Calculated properties

DFT-LDA gives a two-dimensional (2D) nanosheet of Pb₂CdI₆ (lead cadmium iodide) in No. 162 (2 layers thick) an electron affinity χ of 4.13 eV.
PET-OMat-S (machine-learned potential) predicts that a neutral Co vacancy in CoI3 in C2/m (32-atom cell, I-rich) (remark: doubtful: it includes the strain energy of another functional's geometry) has a defect formation energy of 0.64 eV.